First-principles data

Q: What does rev-vdW-DF2 give for the elementary step CCC* → C2* + C* on the silicon-terminated (011) surface of IrSi (indexed with b < a < c)?
A: The C-C distance in the transition state (breaking bond) is 2.20 Å, the magnitude of the transition state's imaginary frequency (rigid slab) is 404 cm-1, the net Bader charge on the adsorbate in the transition state is -1.29 e and the zero-point correction to the forward barrier is -0.06 eV.

Q: What does PBEsol on HSE06 geometries give for a vacancy on the hafnium sublattice in monoclinic HfZrO4 in Pc (polar orthorhombic phase, Hf and Zr in alternate (001) planes, charge -1, spin 1/2, about C1 symmetry, nucleus: Zr with 7 O at 2.04 to 2.29 Å, 5.12 Å from the atom with the most spin) (remark: the state is in doubt; the isotropic part is numerically unsure by about 3 MHz; the isotropic part lacks core polarization)?
A: The isotropic ⁹¹Zr hyperfine coupling a is -0.88 MHz.

Q: What does r2SCAN give for chlorine in an interstitial position in cubic RuAl in Pm-3m (ground-state configuration, Cl adjacent to 2 Al and 4 Ru)?
A: The vibrational energy ħω of Cl in the fixed host (lowest of three modes) is 47 meV, the vibrational energy ħω of Cl in the fixed host (middle of three modes) is 47 meV and the vibrational energy ħω of Cl in the fixed host (highest of three modes) is 48 meV.

Q: What does HSE06 give for a carbon-vacancy complex in diamond cubic Si in Fd-3m (charge -1, spin 1/2, about Cs symmetry, nucleus: Si with 3 Si at 2.33 to 2.34 Å, with the most spin) (remark: the isotropic part lacks core polarization)?
A: The principal ²⁹Si hyperfine value (smallest in size) is -242 MHz, the principal ²⁹Si hyperfine value (middle in size) is -243 MHz and the principal ²⁹Si hyperfine value (largest in size) is -415 MHz.

Q: What does B2GP-PLYP-D3(BJ)//ωB97X-D3(BJ) give for the gas-phase dissociative ionization e⁻ + InH3(OMe2) → InH2(OMe2)⁺ + H + 2 e⁻ (remark: not checked against measurements)?
A: The thermochemical threshold energy at 0 K is 8.54 eV.

Task: estimate the LAK ΔSCF on r²SCAN geometries result for an O atom (neighbours In at 2.18 Å (which has 5 O), In at 2.22 Å (5 O), In at 2.26 Å (6 O), In at 2.27 Å (5 O)) in a-InGaZnO4 (cooling rate 270 K/ps) (defect-free, melt-quenched sample 8) (remark: not checked against measurements; a learned potential made the glass).
Answer: core-level O 1s binding-energy shift (relative to its element's mean in the defect-free film) -0.28 eV

Task: estimate the HSE06 result for a complex of a native oxygen interstitial and a native oxygen interstitial in baddeleyite (ZrO2) (charge +1, spin 1/2, about C1 symmetry, nucleus: O with 3 Zr at 2.07 to 2.15 Å and 1 O at 2.24 Å, 2.24 Å from the atom with the most spin).
Answer: net p spin on the atom (in its PAW sphere) 0.135 electrons

Task: estimate the r²SCAN+rVV10//rev-vdW-DF2 result for Mo(OH)Cl4 adsorbed on the Si-terminated Mo3Si(110) surface (remark: the same calculation in rev-vdW-DF2 missed its lab check).
Answer: formation energy (against Mo(s), HCl(g), H2O(g) and H2(g)) -4.72 eV

Q: What does PBE0-D3(BJ) give for the gas-phase reaction Ir(MeCp)(chd) + HF → IrF(chd) + MeCpH (chd: 1,3-cyclohexadiene)?
A: The magnitude of the transition state's imaginary frequency is 905 cm-1, the F-H distance in the transition state (breaking bond) is 1.192 Å, the Ir-C distance in the transition state (breaking bond) is 3.009 Å, the C-H distance in the transition state (forming bond) is 1.338 Å and the Ir-F distance in the transition state (forming bond) is 2.145 Å.

Task: estimate the optB88-vdW//r²SCAN+rVV10 result for the reaction C2H5O* + H2 → EtOH + H* at a full inhibitor layer of ethanol (bound by EtOH → C2H5O* + ½ H2; 4.7 per nm²) on bare Cu(111) surface (lateral cell area: 1.48 nm²) (remark: r2SCAN+rVV10 missed its lab check on layers' densities and losses).
Answer: activation barrier (from the adsorbed state) 0.57 eV, transition-state energy (relative to the separated reactants) 0.51 eV, reaction energy (from the separated reactants to the adsorbed products) -0.33 eV, reaction energy (from the separated reactants to the separated products) 0.25 eV and desorption energy of the gaseous product 0.58 eV

Task: estimate the r2SCAN result for the Ge primary knock-on atom (PKA) in cubic Ge in Fd-3m (PKA coordinated by 4 Ge, 144-atom supercell, 0 K, recoil direction [-1 0.19 0], 47° from the direction to a bonded neighbor, impact parameter 1.5 Å with the Ge atom 4.5 Å ahead, single trajectory, PKA energy 20.6 eV) (remark: not checked against measurements).
Answer: potential energy over the perfect crystal's (at the trajectory's highest frame) 17.77 eV

Task: estimate the r²SCAN+rVV10 result for Co_Mo–V_S complex in free-standing monolayer 2H-MoS2 (remark: not checked against measurements).
Answer: formation energy when neutral (from hcp Co, bcc Mo and α-S) 5.25 eV